{"compound": "tetragonal Cl₂OW", "space_group": "P4₂/mcm", "method": "r²SCAN+U", "remark": "the magnetic order is undecided", "maximum local magnetic moment [μ_B]": 1.23, "saturation magnetic polarisation Js [T]": 0.27, "FM stabilisation energy against the most favourable competing order [meV per magnetic atom]": 0.0}
{"compound": "monoclinic Ag₂O₆RuTa", "space_group": "C2/c", "method": "r2SCAN", "maximum local magnetic moment [μ_B]": 1.49, "saturation magnetic polarisation Js [T]": 0.00, "FM stabilisation energy against the most favourable competing order [meV per magnetic atom]": -55}
{"compound": "Co8N", "space_group": "Fm-3m", "method": "r2SCAN", "maximum local magnetic moment [μ_B]": 2.12, "saturation magnetic polarisation Js [T]": 1.70, "magnitude of the spin polarization at the Fermi level [%]": 68, "FM stabilisation energy against the most favourable competing order [meV per magnetic atom]": 63}
{"compound": "tetragonal Co₃IrMn₂Si₂", "space_group": "P4̄m2", "method": "r2SCAN", "maximum local magnetic moment [μ_B]": 3.24, "saturation magnetic polarisation Js [T]": 1.25, "magnitude of the spin polarization at the Fermi level [%]": 100, "FM stabilisation energy against the most favourable competing order [meV per magnetic atom]": 91.3}
{"compound": "Li3MoCl6", "space_group": "P31m", "method": "r²SCAN+U+rVV10", "remark": "the magnetic order is undecided", "maximum local magnetic moment [μ_B]": 2.09, "saturation magnetic polarisation Js [T]": 0.16, "FM stabilisation energy against the most favourable competing order [meV per magnetic atom]": 0.0}
{"compound": "tetragonal As₂BaTc₂", "space_group": "I4/mmm", "method": "r2SCAN", "remark": "the magnetic order is undecided", "maximum local magnetic moment [μ_B]": 0.78, "saturation magnetic polarisation Js [T]": 0.18, "magnitude of the spin polarization at the Fermi level [%]": 6, "FM stabilisation energy against the most favourable competing order [meV per magnetic atom]": 1}
{"compound": "rhombohedral CoCrO₃", "space_group": "R3c", "method": "r²SCAN+rVV10", "maximum local magnetic moment [μ_B]": 2.34, "saturation magnetic polarisation Js [T]": 0.78, "FM stabilisation energy against the most favourable competing order [meV per magnetic atom]": 17}
{"compound": "MoCl3", "space_group": "R-3", "method": "r²SCAN+rVV10", "maximum local magnetic moment [μ_B]": 1.94, "saturation magnetic polarisation Js [T]": 0.00}
{"compound": "hexagonal AuCsSb", "space_group": "P6₃/mmc", "method": "r2SCAN", "maximum local magnetic moment [μ_B]": 0.07, "saturation magnetic polarisation Js [T]": 0.02, "magnitude of the spin polarization at the Fermi level [%]": 25, "FM stabilisation energy against the most favourable competing order [meV per magnetic atom]": 1}
{"compound": "KFe2S3", "space_group": "Cmcm", "method": "r2SCAN", "maximum local magnetic moment [μ_B]": 3.07, "saturation magnetic polarisation Js [T]": 0.00, "FM stabilisation energy against the most favourable competing order [meV per magnetic atom]": -525}
{"compound": "hexagonal BaBiCa", "space_group": "P6₃/mmc", "method": "r2SCAN", "maximum local magnetic moment [μ_B]": 0.09, "saturation magnetic polarisation Js [T]": 0.03, "magnitude of the spin polarization at the Fermi level [%]": 13}
{"compound": "orthorhombic AlMnO₄V", "space_group": "Imma", "method": "r²SCAN+U", "maximum local magnetic moment [μ_B]": 4.02, "saturation magnetic polarisation Js [T]": 0.00, "FM stabilisation energy against the most favourable competing order [meV per magnetic atom]": -22.8}
{"compound": "FeO(SO4)", "space_group": "P4/n", "method": "r2SCAN", "remark": "the magnetic order is undecided", "maximum local magnetic moment [μ_B]": 2.85, "saturation magnetic polarisation Js [T]": 0.61, "magnitude of the spin polarization at the Fermi level [%]": 100, "FM stabilisation energy against the most favourable competing order [meV per magnetic atom]": -4}
{"compound": "hexagonal FeMnSb", "space_group": "P6₃mc", "method": "r2SCAN", "maximum local magnetic moment [μ_B]": 3.73, "saturation magnetic polarisation Js [T]": 0.00, "magnitude of the spin polarization at the Fermi level [%]": 0.0, "FM stabilisation energy against the most favourable competing order [meV per magnetic atom]": -113}
{"compound": "monoclinic Co₃Li₇O₁₀", "space_group": "C2/m", "method": "r²SCAN+U", "maximum local magnetic moment [μ_B]": 0.96, "saturation magnetic polarisation Js [T]": 0.00, "FM stabilisation energy against the most favourable competing order [meV per magnetic atom]": -5}
{"compound": "rhombohedral MnSe₂V", "space_group": "R3̄m", "method": "r2SCAN", "maximum local magnetic moment [μ_B]": 4.37, "saturation magnetic polarisation Js [T]": 0.00, "FM stabilisation energy against the most favourable competing order [meV per magnetic atom]": -58}